Computed values

DFT (PBEsol) predicts that SrBaHfTiO₆ in P4/mmm, tetragonal (remark: doubtful) has an orientationally averaged effective hole mass (harmonic average) of 1.368 m_0.
DFT (PBEsol) gives Ru₄GeSi₃ in R3, rhombohedral (+1.5% isotropic strain within the (0001) plane) a V/N of 13.5 Å³/atom.